Relaxed structures from a DFT study of the reaction Zr* + 2 In(CH3)3(g) → [2 In in Zr's place, with 2 CH3 adsorbed]* + Zr(CH3)4(g) at a top Zr atom (originally bonded to 6 O) on bare monoclinic ZrO2(-111)

They can include metastable forms and reference structures, such as a clean host or a free molecule. Learned potentials proposed many of the starting structures, and made any amorphous part.

A slab (C2H6In2O72Zr35), relaxed in r2SCAN+rVV10 with the first 36 atoms held:
117
Lattice="11.9703 0 0 -4.9808 11.1149 0 0 0 27.5" pbc="T T F"
O 8.003 3.232 6
O 2.352 6.937 6
O -3.298 10.642 6
O 10.682 0.442 6.446
O 5.031 4.147 6.446
O -0.619 7.852 6.446
O 4.436 0.532 6.537
O -1.214 4.237 6.537
O 5.106 7.942 6.537
O 8.232 0.659 6.926
Zr 9.528 2.347 6.899
O 2.582 4.364 6.926
Zr 3.877 6.052 6.899
O -3.069 8.069 6.926
Zr -1.773 9.757 6.899
O 1.8 2.027 7.142
O 8.12 5.732 7.142
O 2.47 9.437 7.142
Zr 3.832 2.599 7.155
Zr -1.819 6.304 7.155
Zr 4.501 10.009 7.155
Zr 6.307 0.128 7.431
Zr 0.589 0.353 7.428
Zr 0.657 3.833 7.431
Zr 6.909 4.058 7.428
Zr 6.976 7.538 7.431
Zr 1.258 7.763 7.428
O 5.876 2.143 7.948
O 0.226 5.848 7.948
O 6.546 9.553 7.948
O -0.562 2.257 8.149
O 5.758 5.962 8.149
O 0.108 9.667 8.149
O 8.593 3.098 8.498
O 2.943 6.803 8.498
O -2.708 10.508 8.498
O 3.781 2.966 9.14
O -1.874 6.662 9.138
O 4.444 10.367 9.136
O 6.698 0.224 9.51
O 1.042 3.922 9.511
O 7.364 7.619 9.514
O 0.246 0.304 9.741
O 6.564 4.004 9.741
O 0.908 7.713 9.737
Zr 6.209 9.479 10.048
Zr 5.541 2.07 10.054
Zr -0.112 5.772 10.05
O 4.25 0.472 10.179
O -1.406 4.178 10.221
O 4.921 7.879 10.198
Zr -0.271 2.294 10.306
Zr 6.041 5.991 10.291
Zr 0.393 9.704 10.287
Zr 8.617 3.597 10.528
Zr 2.967 7.316 10.515
Zr -2.68 11.019 10.506
O 9.735 1.723 10.608
O 4.089 5.425 10.606
O -1.554 9.13 10.628
Zr 8.451 0.135 10.753
Zr 2.794 3.832 10.758
Zr -2.853 7.533 10.756
O 1.82 1.884 11.06
O 8.104 5.585 11.086
O 2.441 9.307 11.068
O 7.29 1.984 11.324
O 1.644 5.685 11.294
O -4.002 9.398 11.287
O 4.559 2.939 11.68
O -1.098 6.628 11.674
O 5.225 10.34 11.66
O -0.161 2.79 12.27
O 6.064 6.492 12.311
O 0.422 10.283 12.295
O 3.273 7.352 12.646
O 8.903 3.614 12.711
O -2.417 11.078 12.663
O 8.127 0.057 12.849
O -3.194 7.491 12.847
O 2.457 3.77 12.871
Zr 1.428 1.827 13.344
Zr 7.678 2.051 13.421
Zr 7.747 5.556 13.382
Zr 2.039 5.791 13.366
Zr 2.103 9.275 13.354
Zr -3.63 9.485 13.363
O 0.885 7.646 13.516
Zr -1.134 7.086 13.644
O 0.209 0.16 13.668
Zr 4.503 3.317 13.657
O 6.542 3.872 13.662
Zr 5.169 10.652 13.656
In -1.177 3.78 13.799
O 6.424 8.92 13.849
O 5.759 1.556 13.921
Zr 5.122 7.238 13.909
Zr -0.518 10.983 13.902
O 0.177 5.391 14.038
O 3.91 5.376 14.282
O -2.349 5.554 14.34
O -1.75 9.106 14.273
O 3.296 1.768 14.367
O 3.966 9.129 14.372
O 9.476 1.484 14.465
O 6.656 6.369 14.815
O 0.999 10.082 14.795
O 0.266 2.591 14.864
In 10.839 1.715 16.226
H 5.624 10.035 16.248
H 9.608 4.154 16.556
H -4.668 10.514 16.552
C 6.262 10.769 16.75
C 10.073 3.451 17.25
H -1.076 3.964 17.75
H 6.069 10.652 17.817
H 9.332 3.16 17.995

A slab (C2H6In2O72Zr35), relaxed in r2SCAN+rVV10 with the first 36 atoms held:
117
Lattice="11.9703 0 0 -4.9808 11.1149 0 0 0 27.5" pbc="T T F"
O 8.003 3.232 6
O 2.352 6.937 6
O -3.298 10.642 6
O 10.682 0.442 6.446
O 5.031 4.147 6.446
O -0.619 7.852 6.446
O 4.436 0.532 6.537
O -1.214 4.237 6.537
O 5.106 7.942 6.537
O 8.232 0.659 6.926
Zr 9.528 2.347 6.899
O 2.582 4.364 6.926
Zr 3.877 6.052 6.899
O -3.069 8.069 6.926
Zr -1.773 9.757 6.899
O 1.8 2.027 7.142
O 8.12 5.732 7.142
O 2.47 9.437 7.142
Zr 3.832 2.599 7.155
Zr -1.819 6.304 7.155
Zr 4.501 10.009 7.155
Zr 6.307 0.128 7.431
Zr 0.589 0.353 7.428
Zr 0.657 3.833 7.431
Zr 6.909 4.058 7.428
Zr 6.976 7.538 7.431
Zr 1.258 7.763 7.428
O 5.876 2.143 7.948
O 0.226 5.848 7.948
O 6.546 9.553 7.948
O -0.562 2.257 8.149
O 5.758 5.962 8.149
O 0.108 9.667 8.149
O 8.593 3.098 8.498
O 2.943 6.803 8.498
O -2.708 10.508 8.498
O 3.78 2.981 9.139
O -1.867 6.679 9.141
O 4.456 10.377 9.135
O 6.694 0.219 9.5
O 1.048 3.921 9.515
O 7.372 7.632 9.513
O 6.559 4.013 9.74
O 0.91 7.713 9.735
O 0.255 0.31 9.751
Zr 5.53 2.069 10.047
Zr -0.108 5.772 10.059
Zr 6.217 9.482 10.051
O 4.238 0.475 10.15
O -1.409 4.177 10.182
O 4.921 7.888 10.185
Zr -0.275 2.306 10.315
Zr 6.046 6.005 10.286
Zr 0.395 9.703 10.285
Zr 8.614 3.61 10.509
Zr 2.965 7.319 10.514
Zr -2.676 11.021 10.513
O 9.734 1.731 10.617
O 4.099 5.436 10.628
Zr 8.451 0.139 10.737
O -1.544 9.132 10.651
Zr 2.799 3.846 10.761
Zr -2.84 7.527 10.769
O 2.456 9.311 11.042
O 1.819 1.895 11.089
O 8.108 5.605 11.063
O 7.274 1.97 11.288
O 1.652 5.686 11.296
O -3.998 9.393 11.307
O 4.554 2.929 11.685
O -1.106 6.579 11.689
O 5.239 10.353 11.669
O -0.181 2.825 12.283
O 6.112 6.55 12.3
O 0.463 10.375 12.264
O 8.822 3.632 12.638
O 3.321 7.385 12.659
O -2.388 11.067 12.669
O 8.113 0.054 12.831
O 2.474 3.815 12.879
O -3.166 7.481 12.878
O 0.865 7.666 13.214
Zr 1.451 1.862 13.338
Zr 7.791 5.554 13.345
Zr 2.132 9.286 13.31
Zr 7.634 2.053 13.365
Zr 2.095 5.83 13.379
Zr -3.607 9.491 13.373
O 6.523 3.898 13.632
Zr 5.181 10.727 13.65
O 0.229 0.216 13.683
Zr 4.51 3.341 13.661
Zr -1.071 7.085 13.664
In -1.365 3.458 13.887
Zr 5.185 7.281 13.907
O 6.461 8.98 13.918
Zr -0.497 10.989 13.885
O 5.753 1.566 13.979
O -2.209 5.429 14.231
O 9.483 1.605 14.29
O 3.965 5.421 14.255
O -1.711 9.072 14.26
O 3.296 1.786 14.357
O 3.996 9.182 14.354
O 0.439 5.644 14.541
O 0.414 2.796 14.84
O 6.724 6.38 14.792
O 0.991 10.012 14.762
In 0.617 4.321 16.324
H 3.148 3.461 16.642
H 3.191 5.233 16.732
H -1.957 5.156 16.854
H 10.119 3.389 16.967
C 2.644 4.345 17.042
C -1.351 4.329 17.219
H 2.649 4.281 18.13
H -1.279 4.385 18.305

A slab (C2H6In2O72Zr35), relaxed in r2SCAN+rVV10 with the first 36 atoms held:
117
Lattice="11.9703 0 0 -4.9808 11.1149 0 0 0 27.5" pbc="T T F"
O 8.003 3.232 6
O 2.352 6.937 6
O -3.298 10.642 6
O 10.682 0.442 6.446
O 5.031 4.147 6.446
O -0.619 7.852 6.446
O 4.436 0.532 6.537
O -1.214 4.237 6.537
O 5.106 7.942 6.537
O 8.232 0.659 6.926
Zr 9.528 2.347 6.899
O 2.582 4.364 6.926
Zr 3.877 6.052 6.899
O -3.069 8.069 6.926
Zr -1.773 9.757 6.899
O 1.8 2.027 7.142
O 8.12 5.732 7.142
O 2.47 9.437 7.142
Zr 3.832 2.599 7.155
Zr -1.819 6.304 7.155
Zr 4.501 10.009 7.155
Zr 6.307 0.128 7.431
Zr 0.589 0.353 7.428
Zr 0.657 3.833 7.431
Zr 6.909 4.058 7.428
Zr 6.976 7.538 7.431
Zr 1.258 7.763 7.428
O 5.876 2.143 7.948
O 0.226 5.848 7.948
O 6.546 9.553 7.948
O -0.562 2.257 8.149
O 5.758 5.962 8.149
O 0.108 9.667 8.149
O 8.593 3.098 8.498
O 2.943 6.803 8.498
O -2.708 10.508 8.498
O 3.783 2.959 9.135
O -1.879 6.656 9.142
O 4.442 10.357 9.14
O 6.695 0.212 9.511
O 1.037 3.925 9.512
O 7.364 7.631 9.515
O 0.24 0.294 9.742
O 6.561 4.007 9.744
O 0.911 7.712 9.737
Zr 5.544 2.067 10.05
Zr -0.115 5.77 10.052
Zr 6.211 9.482 10.052
O 4.258 0.466 10.204
O -1.4 4.174 10.237
O 4.921 7.882 10.209
Zr -0.287 2.291 10.305
Zr 6.047 5.999 10.291
Zr 0.395 9.696 10.29
Zr 8.613 3.604 10.532
Zr 2.968 7.311 10.519
Zr -2.675 11.003 10.5
O 9.719 1.719 10.584
O 4.092 5.428 10.603
O -1.56 9.13 10.606
Zr 2.803 3.841 10.74
Zr 8.448 0.129 10.759
Zr -2.852 7.529 10.77
O 1.812 1.883 11.022
O 8.098 5.601 11.073
O 2.445 9.296 11.076
O 7.283 1.973 11.308
O 1.644 5.683 11.295
O -3.996 9.395 11.31
O 4.562 2.939 11.671
O -1.089 6.647 11.673
O 5.231 10.357 11.672
O -0.231 2.67 12.307
O 6.064 6.503 12.312
O 0.408 10.189 12.323
O 8.851 3.64 12.672
O 3.248 7.344 12.664
O -2.39 11.099 12.674
O 2.467 3.739 12.835
O 8.096 0.046 12.856
O -3.193 7.462 12.871
Zr 1.427 1.801 13.244
Zr 7.666 2.059 13.391
Zr 7.751 5.541 13.387
Zr 2.009 5.753 13.376
Zr 2.118 9.228 13.362
Zr -3.623 9.478 13.39
Zr 4.505 3.32 13.648
O 0.888 7.58 13.645
O 0.221 0.153 13.678
O 6.516 3.867 13.683
Zr -1.141 6.988 13.662
Zr 5.171 10.719 13.656
O 5.703 1.535 13.888
O 0.121 5.266 13.946
Zr 5.133 7.255 13.909
O 6.432 8.938 13.897
Zr -0.497 10.921 13.933
In -1.234 3.548 13.954
O 9.518 1.615 14.297
O 3.9 5.347 14.263
O -1.75 9.084 14.281
O -2.366 5.476 14.377
O 3.98 9.162 14.362
O 3.244 1.809 14.523
O 6.637 6.357 14.816
O 1.019 10.058 14.817
O 0.521 2.627 14.868
In 1.952 2.243 16.393
H -4.225 10.939 16.504
H -2.481 10.69 16.727
H 3.589 4.406 16.823
H 1.892 4.905 16.792
C 1.648 0.199 17.008
C 2.586 4.147 17.161
H 1.507 0.104 18.084
H 2.568 4.155 18.25

A slab (C2H6In2O72Zr35), relaxed in r2SCAN+rVV10 with the first 36 atoms held:
117
Lattice="11.9703 0 0 -4.9808 11.1149 0 0 0 27.5" pbc="T T F"
O 8.003 3.232 6
O 2.352 6.937 6
O -3.298 10.642 6
O 10.682 0.442 6.446
O 5.031 4.147 6.446
O -0.619 7.852 6.446
O 4.436 0.532 6.537
O -1.214 4.237 6.537
O 5.106 7.942 6.537
O 8.232 0.659 6.926
Zr 9.528 2.347 6.899
O 2.582 4.364 6.926
Zr 3.877 6.052 6.899
O -3.069 8.069 6.926
Zr -1.773 9.757 6.899
O 1.8 2.027 7.142
O 8.12 5.732 7.142
O 2.47 9.437 7.142
Zr 3.832 2.599 7.155
Zr -1.819 6.304 7.155
Zr 4.501 10.009 7.155
Zr 6.307 0.128 7.431
Zr 0.589 0.353 7.428
Zr 0.657 3.833 7.431
Zr 6.909 4.058 7.428
Zr 6.976 7.538 7.431
Zr 1.258 7.763 7.428
O 5.876 2.143 7.948
O 0.226 5.848 7.948
O 6.546 9.553 7.948
O -0.562 2.257 8.149
O 5.758 5.962 8.149
O 0.108 9.667 8.149
O 8.593 3.098 8.498
O 2.943 6.803 8.498
O -2.708 10.508 8.498
O 3.781 2.954 9.135
O -1.882 6.644 9.141
O 4.44 10.348 9.146
O 6.693 0.211 9.512
O 1.039 3.918 9.514
O 7.359 7.627 9.512
O 0.247 0.297 9.743
O 6.56 4.005 9.739
O 0.908 7.711 9.737
Zr 5.544 2.067 10.05
Zr -0.112 5.769 10.053
Zr 6.209 9.479 10.056
O 4.255 0.468 10.22
O 4.923 7.886 10.238
Zr -0.279 2.284 10.317
O -1.387 4.169 10.265
Zr 6.045 5.993 10.29
Zr 0.392 9.697 10.291
Zr 8.615 3.603 10.526
Zr 2.963 7.309 10.521
Zr -2.682 11.002 10.501
O 9.718 1.719 10.566
O 4.084 5.43 10.586
O -1.568 9.13 10.599
Zr 2.804 3.838 10.742
Zr 8.452 0.128 10.762
Zr -2.855 7.525 10.764
O 1.832 1.884 11.042
O 8.095 5.6 11.067
O 2.435 9.296 11.08
O 7.291 1.971 11.302
O 1.644 5.681 11.295
O -4.007 9.382 11.308
O 4.576 2.962 11.666
O -1.087 6.656 11.667
O 5.265 10.401 11.687
O -0.23 2.58 12.327
O 6.038 6.438 12.32
O 0.381 10.177 12.326
O 8.858 3.646 12.66
O 3.232 7.34 12.663
O -2.485 11.066 12.673
O 2.447 3.735 12.846
O 8.093 0.024 12.857
O -3.201 7.443 12.864
Zr 1.484 1.823 13.297
Zr 7.676 2.052 13.384
Zr 7.744 5.528 13.393
Zr 2.005 5.751 13.382
Zr 2.081 9.229 13.374
Zr -3.625 9.442 13.392
Zr 4.517 3.299 13.65
O 6.538 3.852 13.725
Zr -1.149 6.973 13.659
O 0.881 7.566 13.684
Zr 5.134 10.683 13.679
O 6.393 8.916 13.8
O 5.749 1.514 13.87
In -1.248 3.542 13.92
O 0.106 5.237 13.89
Zr 5.114 7.228 13.905
Zr -0.52 10.947 13.932
O 0.268 0.117 14.01
O 9.521 1.603 14.265
O 3.32 1.754 14.345
O 3.885 5.343 14.276
O -1.763 9.063 14.271
O -2.373 5.474 14.385
O 3.954 9.149 14.376
O 6.639 6.376 14.818
O 0.997 10.073 14.82
O 0.439 2.602 14.92
In 0.264 0.911 16.169
H -2.41 10.567 16.44
H 4.837 10.633 16.422
H 2.9 1.154 16.841
H 9.612 1.195 16.923
C 2.193 0.336 16.964
C 10.295 0.35 16.951
H 10.435 0.015 17.98
H 2.109 0.076 18.019

A slab (C2H6In2O72Zr35), relaxed in r2SCAN+rVV10 with the first 36 atoms held:
117
Lattice="11.9703 0 0 -4.9808 11.1149 0 0 0 27.5" pbc="T T F"
O 8.003 3.232 6
O 2.352 6.937 6
O -3.298 10.642 6
O 10.682 0.442 6.446
O 5.031 4.147 6.446
O -0.619 7.852 6.446
O 4.436 0.532 6.537
O -1.214 4.237 6.537
O 5.106 7.942 6.537
O 8.232 0.659 6.926
Zr 9.528 2.347 6.899
O 2.582 4.364 6.926
Zr 3.877 6.052 6.899
O -3.069 8.069 6.926
Zr -1.773 9.757 6.899
O 1.8 2.027 7.142
O 8.12 5.732 7.142
O 2.47 9.437 7.142
Zr 3.832 2.599 7.155
Zr -1.819 6.304 7.155
Zr 4.501 10.009 7.155
Zr 6.307 0.128 7.431
Zr 0.589 0.353 7.428
Zr 0.657 3.833 7.431
Zr 6.909 4.058 7.428
Zr 6.976 7.538 7.431
Zr 1.258 7.763 7.428
O 5.876 2.143 7.948
O 0.226 5.848 7.948
O 6.546 9.553 7.948
O -0.562 2.257 8.149
O 5.758 5.962 8.149
O 0.108 9.667 8.149
O 8.593 3.098 8.498
O 2.943 6.803 8.498
O -2.708 10.508 8.498
O 3.791 2.967 9.136
O -1.885 6.643 9.138
O 4.44 10.353 9.143
O 6.703 0.219 9.517
O 1.038 3.931 9.513
O 7.353 7.622 9.511
O 0.236 0.291 9.745
O 6.564 4.006 9.731
O 0.907 7.704 9.74
Zr 6.21 9.481 10.05
Zr 5.54 2.071 10.051
Zr -0.115 5.766 10.054
O 4.262 0.467 10.196
O -1.397 4.171 10.238
O 4.915 7.877 10.234
Zr -0.257 2.282 10.323
Zr 6.02 5.99 10.275
Zr 0.397 9.7 10.287
Zr 8.632 3.587 10.506
Zr 2.957 7.298 10.524
Zr -2.681 11.026 10.52
O 9.721 1.721 10.592
O 4.079 5.423 10.596
O -1.555 9.125 10.597
Zr -2.848 7.553 10.742
Zr 8.451 0.125 10.766
Zr 2.786 3.813 10.761
O 1.843 1.889 11.001
O 8.072 5.589 11.069
O 2.445 9.286 11.077
O 7.306 2 11.316
O 1.629 5.676 11.317
O -4.007 9.388 11.295
O 4.57 2.942 11.674
O -1.112 6.644 11.667
O 5.239 10.361 11.675
O -0.208 2.65 12.291
O 6.03 6.451 12.337
O 0.412 10.216 12.307
O 8.909 3.72 12.716
O 3.235 7.316 12.68
O -2.406 11.032 12.66
O -3.21 7.45 12.834
O 8.095 0.036 12.858
O 2.463 3.751 12.864
Zr 7.75 5.509 13.253
Zr 7.679 2.059 13.393
Zr 1.971 5.739 13.399
Zr 2.087 9.247 13.376
Zr -3.63 9.469 13.376
Zr 1.408 1.84 13.451
Zr -1.163 7.022 13.649
O 0.863 7.577 13.641
Zr 4.497 3.293 13.654
O 6.531 3.881 13.655
Zr 5.178 10.692 13.66
O 0.218 0.11 13.759
O 5.777 1.533 13.899
O 0.008 5.279 13.914
Zr 5.076 7.239 13.903
O 6.407 8.882 13.856
Zr -0.527 10.964 13.903
In -1.217 3.484 13.957
O 9.517 1.595 14.282
O 3.874 5.368 14.307
O -1.751 9.06 14.266
O 3.347 1.736 14.369
O 3.97 9.129 14.362
O -2.524 5.637 14.578
O 0.992 10.061 14.806
O 0.467 2.661 14.887
O 6.668 6.346 14.862
H 7.104 3.584 16.414
In 8.174 6.049 16.401
H 7.911 8.72 16.592
H -2.342 8.333 16.807
H 8.811 3.447 16.895
C 7.89 4.016 17.036
C -3.356 8.039 17.076
H 7.592 3.933 18.081
H -3.479 8.125 18.155
